Simulation summary

## alpha-AlLiO2, biaxially strained by +2.4% in the (0001) plane
PET-MAD-S 1.6 (machine-learned potential) results
strain-induced change in total energy: 13.70 meV per atom
avg. in-plane stress (+ = tension): 10.97 GPa

## orthorhombic Rb2MnTe2 (rubidium manganese telluride) (space group Ibam), biaxially strained by -1.5% in the (001) plane
PET-OMat-S (machine-learned potential) results
strain-induced change in total energy: 1.917 meV per atom
avg. in-plane stress (+ = tension): -0.522 GPa